Crystal, Space group, System, Functional, E_vac − EF [eV]
hexagonal LaAg2Sn (11-20) surface, P6_3/mmc, 11.9 Å thick film, r²SCAN+SOC, 3.72